According to HSE03, Pt$_3$In$_8$Ga in #221 has a density of states N(E) averaged over approximately E$_F$ ± 0.4 eV of 0.297 states/eV per atom.
According to GGA-PBEsol, the (100) surface of Ag2HgGeTe4 in I-42m (12.7 Å film) has an E$_{surf}$ of 0.39 J m⁻².
According to PBEsol+DMFT, NiBi$_4$(100) surface in #125 (6.5 Å film) has a largest persistent d-electron local moment in the paramagnet of 0.028 μB, a largest instantaneous d-shell magnetic moment of 0.950 μB and a QP mass enhancement of 1.049.
According to r2SCAN meta-GGA, Zr$_3$Ti$_3$GaBi$_2$ in #189 has a volume per atom of 20.7 Å³/atom.
According to HSE06 hybrid DFT, UReB$_4$(010) surface in #65 (13.9 Å film) (remark: doubtful: it includes the strain energy of another functional's geometry) has an E$_{surf}$ of 2.95 J m⁻².
At the GGA-PBEsol level, W$_2$RuPt(100) surface in #139 (5.8 Å film) shows a density of states N(E) averaged over approximately E$_F$ ± 0.2 eV of 1.048 states/eV per atom.
At the GGA-PBEsol level, TiAu2Al in P4/mmm shows a calculated VBM–CBM gap of 0.00 eV.
According to r²SCAN+rVV10, a neutral indium vacancy (next to 3 As and 1 P) in In$_5$Ga$_3$P$_3$As$_5$ in #25 (32-atom cell, from the pure elements) has a formation energy E$_f$ of 3.83 eV.
At the HSE06 hybrid DFT level, Mg$_3$RhAg$_2$(10$\bar{1}$0) surface in #164 (7.8 Å film) shows a calculated VBM–CBM gap of 0.00 eV.
At the SevenNet-0 (machine-learned potential) level, a neutral manganese-on-sodium antisite (site 3 of 3) in Na$_2$MnSiSe$_4$ in #81 (32-atom cell, from the pure elements) shows a formation energy E$_f$ of 1.79 eV.
At the PBEsol+DMFT level, Li$_2$MnBr$_2$Cl$_2$ in #25 shows a largest persistent d-electron local moment in the paramagnet of 4.869 μB and a largest instantaneous d-shell magnetic moment of 4.882 μB.
According to DFT-LDA, Rh$_5$Cu(101) surface in #123 (10.4 Å film) (remark: doubtful: it includes the strain energy of another functional's geometry) has an E$_{surf}$ of 2.75 J m⁻².
According to HSE06 hybrid DFT, BaCa$_2$La$_3$Ge$_3$Sn$_3$ in #5 (remark: doubtful: it includes the strain energy of another functional's geometry) has a CaLaGeSn–BaLaGeSn mixing energy (Amm2 endmembers as reference) of 14.31 meV atom⁻¹.
According to r2SCAN meta-GGA, CuAuB$_2$S$_4$ in #1 has a harmonic average of the effective mass of holes over crystal directions of 1.167 m₀, a Voigt–Reuss–Hill shear modulus of 33.30 GPa, a VRH Young's modulus of 84.46 GPa, a CuBS$_2$–AuBS$_2$ mixing energy (P21 endmembers as reference) of 12.12 meV atom⁻¹, a Poisson's ratio (Voigt–Reuss–Hill average) of 0.268 and a longitudinal acoustic velocity (polycrystalline average) of 4.570 km/s.
According to r2SCAN meta-GGA, a neutral O vacancy (site 1 of 3) in Mn3TeO8 in C2/m (36-atom cell) (remark: not the ground state) has a mean radial shift ⟨Δr⟩ of the defect's first neighbours (negative if inward) of 0.112 angstrom and a max. displacement of host atoms of 0.142 angstrom.
At the r2SCAN meta-GGA level, NaAgC$_2$(110) surface in #123 (15.8 Å film) shows an electron affinity (EA) of 3.79 eV.
At the r2SCAN meta-GGA level, a neutral rhodium vacancy in Ir$_2$RhAl$_3$ in #123 (24-atom cell) shows a density of states N(E) averaged over approximately E$_F$ ± 0.4 eV of 0.226 states/eV per atom.
According to DFT-LDA, a lead-on-cadmium substitution (site 2 of 2) in MgCd$_2$Te$_3$ in #9 (1 in 12) has a calculated widest band gap in the vicinity of the Fermi level of 0.718 eV and a calculated ε(lowest unoccupied) − ε(highest occupied) of 0.718 eV.
At the SG4 level, an ultrathin sheet of ZrSeTe in #8 (1 layer) shows a density of states N(E) averaged over approximately E$_F$ ± 0.2 eV of 0.220 states/eV per atom.
According to r2SCAN meta-GGA, CsPbIBr$_2$ in #36 has a bulk elastic modulus of 16 GPa.
At the GGA-PBEsol level, a (11-20) film of Pt2NiAg (about 8 Å thick) shows a vacuum work function of 4.91 eV.
According to r2SCAN meta-GGA, orthorhombic CsO$_4$I(001) surface in #62 (14.4 Å film) has an ionization potential of 7.60 eV.
According to DFT-LDA, Ti$_2$NbSi$_6$(001) surface in #21 (6.6 Å film) (remark: doubtful: it includes the strain energy of another functional's geometry) has an E$_{surf}$ of 2.31 J m⁻².
At the GGA-PBEsol level, a tin-on-gallium substitution in chalcopyrite CuGaTe$_2$ in #122 (under +2% of biaxial strain in the (001) plane, 12.5% Sn) shows a lattice parameter a of 6.104 angstrom, a c-axis lattice parameter of 11.86 angstrom, an average nearest-neighbor distance at the 4-coordinate dopant site of 2.894 angstrom and a change in cell volume per atom of 1.486 %.